Computed values

4H-SiC(0001) slab whose top-layer Si atoms are each capped with a single H, etch step (*C)2SiF2 + HF(g) → (*C)SiF3 + *CH (HF breaking the Si-C back bond; once the site has reacted with 1 HF), 0.98 nm² cell | RPBE//r2SCAN+rVV10 (remark: not checked against measurements; on the hexagonally stacked one of this polytype's two terraces) | initial-state adsorption energy Ead (negative for binding): -0.04 eV
atomic C adsorbed on Mo/N-terminated β-Mo2N(001) | rev-vdW-DF2 | adsorbate net charge from Bader charge analysis: -1.26 e | ΔΦ_ads at an area of 1.08 nm² per adsorbate: 0.07 eV | highest harmonic wavenumber of the adsorbate: 598 1/cm
m-ZrO2 (space group P21/c) with substitutional Y at 6.25% and Ge at 3.12% of cation sites plus charge-compensating vacancies at 1.56% of O sites, stress-free, one quasi-random Zr29Y2GeO63 cell | HSE (remark: not checked against measurements) | mean electronic dielectric constant: 4.40
amorphous In-Ga-Zn-O (In:Ga:Zn = 2:3:1), O atom (bonded to 4 In; 3.19 Å from the defect) at interstitial H (charge -1; as a hydroxyl; nearest metals Ga at 2.3 Å, Ga at 2.4 Å, Ga at 2.5 Å, In at 2.5 Å and In at 2.8 Å) | r²SCAN (remark: such values missed their lab check; a learned potential made the glass; it may ionize in a larger cell; metals trap two of the electrons, and in HSE06 such forms are almost never as stable as charge +1; the sign means little, as η is near 1) | oxygen-17 quadrupolar coupling C_Q: 1.99 MHz | η (EFG): 0.96
the reaction Cu(hfac)* + H* → Cu* + Hhfac* on Cu(111), Hhfac: hexafluoroacetylacetone (enol), hfac: hexafluoroacetylacetonate | rev-vdW-DF2 (remark: this method missed its lab check; the saddle has no imaginary mode on a rigid slab; the saddle is only one stage's, and another may be higher; DFT didn't follow the whole path) | activation energy relative to the separately adsorbed reactants: 1.16 eV
H3O⁺-promoted hydrolysis of the Si–N bond of the Si3N4 model cluster Si(OH)2F-NHSiH3 in water, 3 further explicit waters, etchant at 1 mol/L, associative path | ωB97M-V/SMD//B3LYP-D4 (remark: this method missed its lab check; ωB97M-V's Si-N barriers are far below those from measured etch rates) | largest free energy barrier at 25 °C measured from the reactants or any preceding minimum: 46.8 kJ/mol | lg(k/s⁻¹) per bond from Eyring theory at 25 °C and c(etchant) = 1 mol/L: 4.6 | log k2 (Eyring, per bond, k2 in M⁻¹ s⁻¹, 25 °C, infinite dilution): 4.6
amorphous InGaZnO4 cooled from the melt at 3 K/ps, Zn atom (neighbours O at 1.93, 1.95 and 2.10 Å; H at 1.60 Å; nearest metal Ga at 2.78 Å; 1.6 Å from the defect) at interstitial H (charge -1; as H on metal; nearest metals Zn at 1.6 Å, Ga at 2.0 Å, Zn at 2.2 Å, Zn at 2.8 Å and Ga at 2.9 Å) | LAK on r2SCAN geometries (remark: such values missed their lab check; a learned potential made the glass; usually not the lowest form at this charge) | ⁶⁷Zn quadrupolar coupling constant C_Q: 35.0 MHz | η (EFG): 0.37
an adlayer of atomic Pt on Si-terminated PtSi(011) (axes b < a < c), 1.58 nm² cell | optB88-vdW//rev-vdW-DF2 (remark: not checked against measurements; the surface itself rearranges; at best metastable in rev-vdW-DF2; lies above a mixture of thinner and denser layers in rev-vdW-DF2) | average formation energy per adsorbed species at 5.1 per square nanometre, referred to solid platinum: 0.14 eV